compound & system & theory & remark & segregation energy from a substitutional site in bulk RuAl (negative if bound) [eV] \\
\hline
Ta substituting for Al at the Σ5 (310)[001] symmetric tilt grain boundary in CsCl-type RuAl & substituting for Al 2.6 Å from the boundary plane, one solute atom per 0.84 nm² & r2SCAN & not checked against measurements & 0.45 \\